Computed values

| Compound | Symmetry | Method | Remark | Formation energy [eV/atom] |
|---|---|---|---|---|
| In5N2PAs2 | R3m | PET-OMat-S (machine-learned potential) | - | 0.06 |
| ordered Mo₀.₅W₀.₅Se₂ | P-6m2 | RPA@PBEsol | doubtful: it includes the strain energy of another functional's geometry | -0.70 |
| WPd2In | P4/mmm | OFR2 | - | -0.12 |
| RaCd₂Bi₂ | P-3m1 | r2SCAN meta-GGA | - | -0.51 |
| ordered Hf₀.₅Zr₀.₅RhAs | P-4m2 | r²SCAN+rVV10 | - | -1.11 |
| RhCu₅ | R32 | DFT-LDA | doubtful: it includes the strain energy of another functional's geometry | 0.06 |
| Sc₄AsSe₃ | Cmmm | r²SCAN+rVV10 | - | -1.84 |
| ordered W₀.₅Mo₀.₅O₂ | Imm2 | GGA-PBEsol | - | -1.61 |
| LiZnCl3 | Cmc21 | vdW-DF2 | - | -1.67 |
| La₂Y₂BiSb | Imma | GAM | - | -0.53 |
| AlTaO₄ | F-43m | r2SCAN meta-GGA | - | -3.11 |
| Sr₂Al₃Zn | R-3m | PBEsol+D3(BJ)+SOC | doubtful: it includes the strain energy of another functional's geometry | -0.25 |
| PtTa₂S₄Se₂ | C2/m | rVV10 | - | -0.86 |
| Sr₃Ca₃PbS₈ | R-3m | rev-vdW-DF2 | - | -1.90 |
| TaZrCN | Pmm2 | PET-OMat-S (machine-learned potential) | - | -1.11 |
| Pb₃S₂Se | Cmcm | HSE06 hybrid DFT | doubtful: it includes the strain energy of another functional's geometry | -0.56 |